r²SCAN with half a core hole gives an O atom (neighbours In at 2.08 Å (which has 6 O), In at 2.09 Å (5 O), In at 2.12 Å (6 O), In at 2.53 Å (7 O)) in amorphous In-Zn oxide (In:Zn = 5:1) (defect-free, quenched sample 6, 1 eV broadening, energy scale calibrated to ZnO's measured peak) (remark: not checked against measurements; a learned potential made the glass) an O K-edge σ_abs at peak 1 of 2 of 1.00 Mb and an absolute height of the 2nd of 2 peaks in the oxygen K-edge absorption spectrum of 0.94 Mb. LC-ωPBE-D3(BJ)/SMD//B3LYP-D4 gives the aqueous cleavage of the Si-C bond of SiF3-CH2NH2 (a cluster model of a low-k film, as made or after a plasma) by acid hydrolysis with H3O⁺ (3 further explicit waters, etchant at 1 mol/L, an alternative to the lowest path found, associative path) (remark: this method missed its lab check) a ΔG‡(25 °C, largest rise from reactants or any earlier minimum) of 138.8 kJ/mol. r2SCAN gives a free-standing 2.12 nm thick (001) film of Os2Al3 [I4/mmm] (15 atomic layers, both faces Al-terminated and cut 1.26 Å above the next Os layer, 300 K, current along [010], by projection on atomic spheres) a fraction of the ballistic conductance carried by layer 7 from the top (Os) of 17.4 % and a fraction of the ballistic conductance carried by layer 8 from the top (Al) of 0.7 %. HSE06 (partly with r²SCAN force constants) + T-matrix and Boltzmann transport predicts that substitutional Pt on the Ga site (Pt_Ga) in wurtzite GaN (1 × 10^20 defects per cm^3, each with charge -1 and 2 unpaired electrons, no phonon scattering by free carriers) (remark: the same calculation in r2SCAN missed its lab check on dopants that give free carriers; the defect's scattering is probably a little low; leaves out scattering by the defect's spin or reorientation) has an average inverse relaxation time for phonon-defect scattering at 1 THz (force-constant change ΔK only) of 4.2 ns⁻¹, an average inverse relaxation time for phonon-defect scattering at 1.5 THz (force-constant change ΔK only) of 74 ns⁻¹, an average inverse relaxation time for phonon-defect scattering at 2 THz (force-constant change ΔK only) of 380 ns⁻¹, an average inverse relaxation time for phonon-defect scattering at 3 THz (force-constant change ΔK only) of 64 ns⁻¹, an average inverse relaxation time for phonon-defect scattering at 4 THz (force-constant change ΔK only) of 76 ns⁻¹ and an average inverse relaxation time for phonon-defect scattering at 6 THz (force-constant change ΔK only) of 64 ns⁻¹. ωB97M-V/SMD//B3LYP-D4 gives the aqueous cleavage of the Si-O bond of Si(NH2)3-OSiH3 (a cluster model of silicon oxynitride) by HF with H3PO4 (3 further explicit waters, etchant at 1 mol/L, its parts already together, associative path) (remark: this method missed its lab check) an electronic energy of the pre-reaction complex with respect to the separated reactants of -69.0 kJ/mol, a relative electronic energy of TS1 (Si–F formation and H transfer, separated reactants set to zero) of -66.9 kJ/mol, a ΔEel (separated reactants → INT1 adduct) of -133.0 kJ/mol, a relative electronic energy of TS2 (H transfer, separated reactants as zero) of -131.7 kJ/mol, a ΔEel(separated reactants → adduct IM2) of -169.8 kJ/mol and a ΔE(TS3, H transfer) relative to isolated reactants of -147.5 kJ/mol. r²SCAN+rVV10 predicts that the band of the bend of OH bonded to In and Zn (the higher in wavenumber of 2 such; one mode per cell) at the reacting site after the step O-H* + O-AlMe2* → (O)2AlMe* + CH4 (earlier: AlMe3 monomer binds at O-H and loses Me as CH4) on a-InGaZnO4 with 6.9 surface OH sites per nm² (cell covering 1.2 square nanometres) (remark: such values missed their lab check in r2SCAN+rVV10; one small patch, and a learned potential made the glass; noisy force constants; the product may have lower forms) has a harm. freq. of 875 cm⁻¹ and a vibrational wavenumber in the harmonic approximation with hydrogen exchanged for deuterium of 646 cm⁻¹. RPBE on r²SCAN geometries predicts that an extra Li atom in amorphous TiN (relaxed from the largest voids, mean over sites) (remark: the same calculation in r2SCAN missed its lab check; a learned potential made the glass; other atoms move most in some hops; the glass settled further at some sites; some hops end in hardly any well; an estimate, as the glass settled further at some sites; single hops understate the barrier to diffusion) has a transition-state solution energy for the easiest hop, relative to bulk lithium of 0.66 eV. optB88-vdW//rev-vdW-DF2 predicts that AlH(CH3)2(ads) → AlH(CH3)(ads) + CH3(ads) on Al3Ti(110) (Al termination, I precoverage 6.4 nm⁻²) (1.4 nm² of surface per periodic cell) (remark: the same calculation in rev-vdW-DF2 missed its lab check on clean surfaces' barriers; the layer has a lower arrangement that the search missed; the surface itself rearranges; counts from the reactant's rearranged layer; any barrier to entering the layer is left out) has an energy of the activated complex relative to the reactant in the gas phase of -0.47 eV. PW6B95-D3(BJ) on a saddle from the learned potential OrbMol-v2 gives gas-phase ligand exchange between MoH2Cl3 and SiH4 to form MoH3Cl2 and SiH3Cl (remark: not checked against measurements; DFT didn't confirm this saddle) a relative electronic energy of the doublet TS (separated reactants = 0) of 46.0 kJ/mol. r²SCAN on HSE06 geometries predicts that substitutional Ni on the Sn site (Ni_Sn) in rutile O2Sn [P42/mnm] (charge -2, spin 1, about D2h symmetry, nucleus: Sn with 6 O at 1.99 to 2.09 Å, 3.67 Å from the atom with the most spin, mean of 4 alike) has an integrated spin magnetization in the atom's Voronoi volume of 0.002 electrons. HSE06 gives a Cu–Sn defect pair (Cu_i–Sn_Si) in α-quartz O2Si [P3221] (q = 0, S = 1/2, approximately C1 symmetry) (remark: this charge is never the stable one) a summed spin population Σρ(Cu) of 0.01 electrons, a summed spin population Σρ(O) of 0.52 electrons, a summed spin population Σρ(Si) of 0.01 electrons and a summed spin population Σρ(Sn) of 0.46 electrons. ωB97M-V//ωB97X-D3(BJ) gives the LaCl2(CO) + Cl⁻ channel of DEA to gaseous LaCl3(CO) (remark: not checked against measurements) an Eth (thermochemical, 0 K) of 1.41 eV. ωB97X-D3(BJ) gives gaseous Sn((CH3)3CNH)Cl a molecular dipole moment of 3.75 D. r2SCAN gives Ti diffusion along the Cu(111)/Ru(0001) coincidence interface (13:12 interface supercell, azimuthal rotation 16.1°, misfit strain of -2.7% and -2.7% taken up by Ru) (remark: this method missed its lab check; an idealized interface) an activation energy Q for diffusion parallel to [-101], incl. any defect formation of 1.58 eV, an activation energy Q for diffusion parallel to [1-21], incl. any defect formation of 1.58 eV, an activation energy in the easiest direction minus the bulk value of -0.29 eV and a minimum Qgb plus segregation energy, relative to lattice diffusion of -1.28 eV. HSE06 gives a vacancy–Ga defect pair (v_O–Ga_Zr) in monoclinic O2Zr (charge 0, spin 1/2, on the O site with 3 Zr at a mean 2.09 Å, about C1 symmetry, nucleus: O with 1 Ga at 1.91 Å and 2 Zr at 2.04 to 2.16 Å, 4.04 Å from the atom with the most spin) (remark: this charge is never the stable one) an isotropic hyperfine interaction with the oxygen-17 nucleus of -19.2 MHz, an anisotropic ¹⁷O hyperfine coupling constant b (A∥ = a + 2b) of -2.37 MHz, an e²qQ/h for ¹⁷O of -2.72 MHz, a quadrupole asymmetry parameter of 0.21, an integrated spin magnetization in the atom's Voronoi volume of 0.030 electrons and a s-projected spin magnetization within the atom's PAW sphere of 0.002 electrons. binary-encounter-Bethe (BEB) theory on G0W0 levels//ωB97X-D3(BJ) predicts that gaseous Ni(CO)2(PH3) (name: dicarbonyl(phosphine)nickel) (remark: not checked against measurements) has a peak electron-impact TICS of 15.3 Å² and an E(σ_max) for electron-impact ionization of 91 eV. HSE06 gives missing O atom near the interface of amorphous ZrO2 with amorphous SiO2 (layer: amorphous SiO2, distance from interface 2: 2.7 Å, bonded atoms: 2 Si) (remark: one site in one model; shallow levels aren't counted) a stable charge state q at EF = EV (amorphous ZrO2) of 2 e and a stable charge q with the Fermi energy at the amorphous ZrO2 conduction-band edge of 0.00 e. HSE06 gives the Ga_Sn–V_S complex in free-standing monolayer 1T-SnS2 a most stable charge state for EF at midgap of 1 e, a maximum stable defect charge q_max of 1 e and a q_min (stable charge states) of -1 e. RPBE on r²SCAN geometries predicts that Be migration by the vacancy mechanism in Ta2N [P-31m] (on Ta's site, paired with a vacancy of Ta, rich limits set by the pure elements or spontaneous vacancies, ignoring other compounds) (remark: the same calculation in r2SCAN missed its lab check; diffusion in real samples may be far faster) has an activation energy of diffusion with equilibrium vacancies, Ta-rich of 4.87 eV and an activation energy of diffusion with equilibrium vacancies, N-rich of 3.69 eV. rev-vdW-DF2 gives dissociation of adsorbed CHOH into adsorbed CH and OH on the (110) surface of tetragonal MoSi2, Mo/Si-terminated (remark: this method missed its lab check) a forward activation barrier from the adsorbed reactant of 0.10 eV. HSE06 predicts that a Si vacancy with added 4 H near the interface of HfO2/SiO2 on Si0.75Ge0.25(001) strained to Si (3.1 Å into the Si0.75Ge0.25 from interface 1, the upper (001) face of Si0.75Ge0.25 against SiO2) (remark: one site in one model) has a net spin moment of the cell at charge 0 of 0.00 μ_B. HSE06 predicts that V_O plus 2 N replacing 2 neighboring O, near the a-SiO2/a-InGaZnO4 heterointerface (within non-crystalline InGaZnO4, 0.7 Å from interface no. 2) (remark: one site in one model; a metastable level; its depth differs with its charge; this method missed its lab check) has an ε(-1/-2) − E_VBM, a-InGaZnO4 of 2.62 eV. HISS predicts that H at an interstitial site in amorphous In-Ga-Zn oxide (In:Ga:Zn = 2:1:2 at. ratio) (161-atom cell, configuration 1, Fermi energy at the conduction band edge, ½H2 reference) (remark: a learned potential made the glass; not checked against measurements) has a formation energy of the energetically most favourable site, charge +1 of -0.82 eV and an E_form at the most stable site (OH beside 2 trapped e⁻, q = -1) of 0.20 eV. harmonic transition-state theory on RPBE//rev-vdW-DF2 gives the reaction tmeda* → CH3N(CH3)CH2CHN(CH3)CH3* + H* on Co/Si-terminated CoSi2(110) (tmeda: tetramethylethylenediamine) (remark: the reactant is unbound in this method, so this means little) a log10(kf/s⁻¹) at 200 °C of 6.1, a log10(kf/s⁻¹) at 300 °C of 7.5 and a log10(kf/s⁻¹) at 400 °C of 8.6. r2SCAN gives B diffusion along the coincidence interface of Ru(0001) with N-terminated TiN(111) (matched at 16:13 surface cells, rotated by 13.9°, TiN strained by 0.3% and 0.3%) (remark: this method missed its lab check; an idealized interface) an E_seg relative to the most stable bulk Ru site (negative = bound) of -0.70 eV. G0W0@ωB97X-D3(BJ)//ωB97X-D3(BJ) gives gaseous Sn(OH)(dmamp) (name: (1-dimethylamino-2-methyl-2-propoxo)(hydroxo)tin) (remark: not checked against measurements) a negative of the energy of occupied level 14 relative to vacuum, counted from the highest, degenerate levels grouped of 14.8 eV, a negative of the energy of occupied level 15 relative to vacuum, counted from the highest, degenerate levels grouped of 15.1 eV, a negative of the energy of occupied level 16 relative to vacuum, counted from the highest, degenerate levels grouped of 15.5 eV, a negative of the energy of occupied level 17 relative to vacuum, counted from the highest, degenerate levels grouped of 16.6 eV, a negative of the energy of occupied level 18 relative to vacuum, counted from the highest, degenerate levels grouped of 17.3 eV and a negative of the energy of occupied level 19 relative to vacuum, counted from the highest, degenerate levels grouped of 18.0 eV. HSE06 predicts that C on O's site next to S on O's site in monoclinic HfO2 [P21/c] (charge +1, spin 1/2, on the O site with 3 Hf at a mean 2.08 Å and the O site with 3 Hf at a mean 2.08 Å, about C1 symmetry) has a summed spin population Σρ(C) of 0.63 electrons, a summed spin population Σρ(Hf) of 0.11 electrons, a summed spin population Σρ(O) of 0.15 electrons and a summed spin population Σρ(S) of 0.11 electrons. RPBE ΔSCF on r²SCAN+rVV10 geometries gives an Al atom (in C4H10AlO; bonded to O and C, and to 2 Pt of the surface) of the adsorbed product of the step AlMe2(OiPr) → AlMe(OiPr)* + Me* on clean (111) surface of platinum (surface concentration Γ = 0.94 nm⁻²) (remark: its lab check passed, but had no case like this; the program warned about the relaxation's electronic state; its calibration, in a metal, may not carry over; the product may have lower forms) an EB(Al 2p3/2) (EF = 0, calibrated to one experimental line) of 72.48 eV. HSE06 predicts that a Mg–Hf defect pair (Mg_Al–Hf_Al) in theta-Al2O3 (charge +1, spin 1/2, on the Al site with 6 O at a mean 1.93 Å and the Al site with 6 O at a mean 1.93 Å, about C1 symmetry, nucleus: Al with 6 O at 1.87 to 1.96 Å, 1.96 Å from the atom with the most spin) (remark: HSE06, which gave the structure, may spread the hole too far; the isotropic part lacks core polarization) has an aluminum-27 A-tensor principal value closest to zero of -13.6 MHz, an intermediate-magnitude principal value of the ²⁷Al hyperfine tensor of -16.7 MHz and a largest-magnitude principal value of the ²⁷Al hyperfine tensor of -16.7 MHz. LDA predicts that polar orthorhombic (Pca21) ZrO2 with Mg on 6.25% of the cation sites and W on 6.25% of the cation sites (unstressed, one Zr28Mg2W2O64 SQS, uniform polarization inversion, polar → tetragonal → reversed polar) (remark: not checked against measurements) has a polarisation switching barrier of 30.6 meV per formula unit, an energy of the switched state referenced to the as-built state, dopants staying on the same sites of -2.3 meV per formula unit and a half the switched polarization along c of 55.9 μC cm⁻². HSE06 on r²SCAN geometries gives an O atom (bonded to 1 Ga and 3 Zn; 3.47 Å from the defect) at an O vacancy holding two H (charge +2; as one H on metal and a hydroxyl; the missing O was bonded to 2 Ga and 1 Zn; nearest metals Ga at 1.9 Å, Ga at 1.9 Å, Ga at 2.9 Å, Zn at 3.0 Å and Zn at 3.3 Å) in amorphous gallium zinc oxide with an atomic Ga:Zn ratio of 1:2 (remark: such values missed their lab check; a learned potential made the glass; the sign means little, as η is near 1) a ¹⁷O quadrupolar coupling constant C_Q of -2.07 MHz. r²SCAN on r²SCAN+rVV10 geometries predicts that a surface Si atom (bonded to O and 2 Si, and to C of the adsorbate; 1.4 Å below the adsorbate-free surface's top heavy atom) beside reacted CH2 (inserted into a surface Si-Si bond) on silicon (100) surface (2×1) whose dimers each carry one hydrogen atom and one OH group, with all the groups on the same side of the row (surface concentration Γ = 0.85 nm⁻²) (remark: the surface is metastable, as it has a lower form; other products may be lower) has a ground-state partial charge on Si from Bader analysis of 1.59 e and a final-state Bader charge of Si, including the core-hole charge of 0.48 e.